GGA-PBEsol gives GaB3As3Bi in P3m1 a lowest optical phonon frequency at Γ (imaginary shown as negative) of 55.10 1/cm. HSE predicts that ordered Mg₀.₂Cd₀.₈Se in #160 has a calculated VBM–CBM gap of 1.76 eV. evGW0@r2SCAN predicts that Al₅N₂P₃ in #44 has a calculated lowest direct bandgap of 1.213 eV. HSE predicts that Cs₂RbScF₆ in #225 (on the lattice of Cs2RbAlF6) has a calculated lowest direct bandgap of 9.538 eV. DFT-LDA gives HgTl₂Cl₂ in #139 an electron effective mass of 0.34 mₑ. PET-MAD-S 1.6+D3(BJ) (machine-learned potential) predicts that ordered In₁.₅Ga₀.₅Te₅ in #8 has an atomic volume of 33.9 Å³ per atom. DFT-LDA gives TaNbSi₃C₅ in #156 (at 6 GPa) (remark: doubtful: the average over energy may be far from the value at the Fermi level itself, and can even change the other way) an electronic density of states near the Fermi level (within about 0.2 eV) of 0.355 states/eV per atom. PET-OMat-S (machine-learned potential) predicts that Cs₂Rb₂Au₂HCl in #10 has an arithmetic mean of the Voigt and Reuss shear moduli of 5.30 GPa, a VRH Young's modulus of 13.46 GPa, a Γ-point frequency of the computational cell's topmost phonon branch of 470.1 1/cm, a ΔE_mix vs. P2/m Cs₄Au₂HCl and P2/m Rb₄Au₂HCl of 3.067 meV/atom, a VRH Poisson's ratio of 0.270 and a polycrystalline P-wave velocity of 1.982 km s⁻¹. GGA-PBEsol gives BaHfV₂O₈ in #164 (+2% biaxial strain in the (10-10) plane) (remark: without LO-TO splitting) a maximum zone-center phonon frequency (no LO-TO splitting) of 968 1/cm. AM05 predicts that MgZnPtO₄ in #74 has an electron effective mass of 0.48 mₑ. rMS-RPBEl predicts that Hf₃ZrCN₃ in #221 (+1.6% biaxial strain in the (110) plane) has a calculated VBM–CBM gap of 0.00 eV. GGA-PBEsol predicts that MgCuP in #186 has a polycrystalline P-wave velocity of 5.894 km s⁻¹, a S-wave velocity of the polycrystalline material of 3.139 km s⁻¹ and a Debye temperature (elastic) of 426.6 K.